compound	system	method	remark	result
bare W(110)	full inhibitor layer of butanethiol (bound by BuSH → C4H9S* + ½ H2), 1.48 nm² cell, 6.1 molecules per nm²	r2SCAN+rVV10	-	mean surface-adsorbate S-W bond length 2.48 Å; mean net Bader charge of the largest adsorbed fragment per molecule -0.62 e; dipole moment change per cell with respect to the uninhibited surface (positive end outward = positive) 2.00 e Å
clean Cu(111)	reaction Ru(acac)2(CO)2 → Ru(acac)(CO)2* + acac* (Ru(acac)2(CO)2 = bis(acetylacetonato)dicarbonylruthenium), at a gas pressure of 10 Pa, in a 1.48 nm² simulation cell	transition-state theory on r2SCAN+rVV10	this method missed its lab check on sticking probabilities; a higher saddle may lie on the way; the adsorbed molecule has a nearly broken bond	activation energy of the reaction from the adsorbed state, from the local Arrhenius slope at 250 °C 0.16 eV; log10 of the forward prefactor in s⁻¹ at 250 °C, with the adsorbed state as the initial state 12.6; log10 of the rate constant from the adsorbed state in s⁻¹ at 250 °C 11.0; log10 of the forward rate per site in s⁻¹ at 250 °C, ignoring the reverse reaction 4.1
amorphous Al2O3 film surface with an areal OH density of 7.2/nm²	MoO2Cl2 adsorbed on a full inhibitor layer of trimethoxy(phenyl)silane (bound by SiPh(OMe)3 + H* → SiC8H11O2* + CH4O; 1.8 per nm²), less one molecule per cell,, A = 1.11 nm² per cell	transition-state theory on ωB97M-V//r2SCAN+rVV10	not checked against measurements; one patch of a glass that a learned potential made; the slab has a lower form; with estimated vibrations	Arrhenius parameter Ea of molecular desorption at 400 °C 1.47 eV; log10 of the rate coefficient for molecular desorption in s⁻¹ at 250 °C 3.6; log10 of the rate coefficient for molecular desorption in s⁻¹ at 400 °C 6.8; log10 of the rate coefficient for molecular desorption in s⁻¹ at 550 °C 8.8
clean Ru(0001)	reaction Ru(tmm)(CO)3 → C7H5O3Ru* + H* (by C-H scission; Ru(tmm)(CO)3 = tricarbonyl(trimethylenemethane)ruthenium) at a full inhibitor layer of phenylphosphonic acid (bound by PhPO3H2 → PC6H6O3* + ½ H2; 1.9 per nm²), A = 1.57 nm² per cell	r2SCAN+rVV10	the inhibitors move aside, over an unknown barrier	length of the reacting C–H bond in the transition-state structure 1.54 Å; length of the reacting H–Ru bond in the transition-state structure 1.63 Å; length of the reacting C–Ru bond in the transition-state structure 2.18 Å
amorphous HfO2 film surface with an areal OH density of 6.7/nm²	reaction [C4H10O3Si]H* + HfCl4 → [C4H10O3Si]HfCl3* + HCl at a full inhibitor layer of butyltrihydroxysilane (bound by Si(nBu)(OH)3 + OH* → SiC4H11O3* + H2O; 4.2 per nm²), less one molecule per cell,, at a gas pressure of 10 Pa, in a 1.19 nm² simulation cell	transition-state theory on rev-vdW-DF2//r2SCAN+rVV10	not checked against measurements; an unconfirmed saddle; one patch of a glass that a learned potential made; the reference layer relaxed to a lower form; with estimated vibrations	log10 of the rate constant from the adsorbed state in s⁻¹ at 250 °C 2.0
amorphous SiO2 film surface with an areal OH density of 4.1/nm²	reaction O-H* + Ir(MeCp)(chd) → O-Ir(chd)* + MeCpH (Ir(MeCp)(chd) = (1,3-cyclohexadiene)(methylcyclopentadienyl)iridium) at a full inhibitor layer of (dimethylamino)trimethylsilane (bound by SiMe3(NMe2) + H* → SiC3H9* + C2H7N; 2.8 per nm²), less one molecule per cell,, A = 1.45 nm² per cell	r2SCAN+rVV10	one patch of a glass that a learned potential made; the slab has a lower form	Bader charge on the reacting O atom in the transition state -1.43 e; Bader charge on the reacting H atom in the transition state 0.41 e; Bader charge on the reacting Ir atom in the transition state 0.65 e; Bader charge on the reacting C atom in the transition state -0.20 e
amorphous MoO3, OH coverage 4.1 nm⁻² (native MoOx model)	reaction O-H* + MoO2Cl2 → O-MoO2Cl* + HCl at a full inhibitor layer of ethanol (bound by EtOH + OH* → C2H5O* + H2O; 3.4 per nm²), less one molecule per cell,, A = 1.46 nm² per cell	optB88-vdW//r2SCAN+rVV10	not checked against measurements; from a constrained structure, not a true saddle; one patch of a glass that a learned potential made	apparent barrier (transition state vs. separated reactants) -0.23 eV; Ea from the adsorbed state 0.74 eV; ΔETS, inhibited minus uninhibited surface, each at its best site -0.23 eV
TiN(111) ending in a complete oxygen layer at the would-be nitrogen sites, with every third O atom bonded to H	reaction O-[C6H11]* + HfCl4 → O-HfCl3* + [C6H11]Cl at a full inhibitor layer of 3-hexyne (bound by hexyne + H* → C6H11*; 3.1 per nm²), less one molecule per cell,, at a gas pressure of 10 Pa, in a 1.62 nm² simulation cell	transition-state theory on rev-vdW-DF2//r2SCAN+rVV10	not checked against measurements; from a constrained structure, not a true saddle; the final products' energy is unknown; with estimated vibrations	log10 of net reaction events per site per second at 150 °C, disregarding competing reactions -40.7; log10 of net reaction events per site per second at 250 °C, disregarding competing reactions -33.3; log10 of net reaction events per site per second at 350 °C, disregarding competing reactions -28.2
wurtzite-type CoO(0001) surface with a bridging OH coverage of 5.7 nm⁻² (model of the native oxide of Co)	reaction [C4H9O3P]H* + MoCl5 → [C4H9O3P]MoCl4* + HCl at a full inhibitor layer of butylphosphonic acid (bound by BuPO3H2 → PC4H10O3* + H*; 2.8 per nm²), at a gas pressure of 10 Pa, in a 1.40 nm² simulation cell	transition-state theory on HSE06-D3(BJ)//r2SCAN+rVV10	not checked against measurements; a chelated product may be lower; its electronic state is in doubt; the separated products may be too high; with estimated vibrations	Ea for desorption of the gaseous product (Arrhenius, 400 °C) 0.54 eV; log10 k_des (k_des in s⁻¹) for the gaseous product at 400 °C 11.2
clean Mo(110)	H2 adsorbed on a full inhibitor layer of pyridine (bound by pyridine → C5H4N* + ½ H2; 4.6 per nm²), A = 1.54 nm² per cell	r2SCAN+rVV10	-	μ_cell(after adsorption) − μ_cell(before adsorption), positive for the positive end outward -0.01 e Å; change in work function upon adsorption 0.02 eV; ZPVE contribution to the adsorption energy 0.05 eV; adsorption entropy from harmonic vibrational frequencies at 250 °C and 1 bar -69 J/(mol K)
W(110), with half a layer of O in threefold hollows (2×1) versus amorphous HfO2 with 6.7 OH per nm²	initial uptake of MoO2Cl2 with no inhibitor, precursor at 10 Pa	transition-state theory on optB88-vdW//r2SCAN+rVV10 (no better than guessing on published processes)	r2SCAN+rVV10 missed its lab check on sticking probabilities; first steps on ideal surfaces, not a film's selectivity; one patch of a glass that a learned potential made; this approach missed its lab check on selectivity	log10 of the uptake rate on O-covered W over that on HfO2 at 250 °C 0.0
AlN(0001), with NH2 on three in four of the top Al atoms and NH3 on the rest, carrying the product of Ru(PhEt)(Et-chd) → Ru(PhEt)* + Et-chd	reaction Ru(PhEt)* + H2 → RuH(PhEt·H)*, A = 1.00 nm² per cell	r2SCAN+rVV10	a structure isn't fully relaxed; the polar slab has an unscreened field; the precursor's own reaction is doubtful	Bader charge on the reacting Ru atom in the transition state 0.45 e; Bader charge on the reacting C atom in the transition state -0.03 e
β-phase Si3N4 (0001) facet with areal densities [Cl] = 6.0 nm⁻² and [NH] = 6.0 nm⁻²	tetrakis(ethylmethylamido)hafnium adsorbed, A = 1.50 nm² per cell	rev-vdW-DF2//r2SCAN+rVV10	not checked against measurements	non-dissociative adsorption energy (negative if bound) -0.59 eV
amorphous WO3 with 4.1 OH per nm² (a model of tungsten's native oxide), carrying the product of O-H* + Mo(NtBu)2(NMe2)2 → O-Mo(NtBu)2(NMe2)* + HNMe2	reaction Mo(NtBu)2(NMe2)* + H2 → MoH(NtBu)2* + HNMe2, at a gas pressure of 10 Pa, in a 1.46 nm² simulation cell	transition-state theory on r2SCAN+rVV10	not checked against measurements; one patch of a glass that a learned potential made; the precursor's own reaction is doubtful	log10 k_des (k_des in s⁻¹) for the gaseous product at 250 °C 11.6; base-10 logarithm of the reactive sticking coefficient, 250 °C -15.2
bare Co(0001)	dicarbonyl(cyclopentadienyl)cobalt adsorbed, 0.84 nm² cell	transition-state theory on r2SCAN+rVV10	-	Arrhenius parameter Ea of molecular desorption at 250 °C 2.69 eV; log10 of the prefactor of molecular desorption in s⁻¹ at 250 °C 18.9; log10 of the rate coefficient for molecular desorption in s⁻¹ at 150 °C -13.2; log10 of the rate coefficient for molecular desorption in s⁻¹ at 250 °C -7.0; log10 of the rate coefficient for molecular desorption in s⁻¹ at 350 °C -2.9; log10 of the rate coefficient for molecular desorption in s⁻¹ at 450 °C 0.1
amorphous Ta2O5 film surface with an areal OH density of 4.7/nm²	reaction O-H* + Mo(MeCp)(CO)2(NO) → O-Mo(CO)2(NO)* + MeCpH (Mo(MeCp)(CO)2(NO) = dicarbonyl(methylcyclopentadienyl)(nitrosyl)molybdenum), at a gas pressure of 10 Pa, in a 1.27 nm² simulation cell	transition-state theory on rev-vdW-DF2//r2SCAN+rVV10	this method missed its lab check on sticking probabilities; an upper limit; one patch of a glass that a learned potential made; the slab has a lower form	log10 of net reaction events per site per second at 150 °C, disregarding competing reactions -2.6; log10 of net reaction events per site per second at 250 °C, disregarding competing reactions -2.5; log10 of net reaction events per site per second at 350 °C, disregarding competing reactions -2.4; log10 of net reaction events per site per second at 450 °C, disregarding competing reactions -2.3